Formula, Symmetry, System, Functional, Theoretical smallest direct gap [eV]
C22H18O2, No. 2, at 2 GPa, SG4, 1.939